DFT results

[DFT-r2SCAN] Ni5 Sc1 Sn5 Zr4 [R3m], neutral Zr-on-Sn antisite (Zr(Sn)) (site 3 of 5), 45-atom cell, from the pure elements: defect formation enthalpy ΔHf = 3.02 eV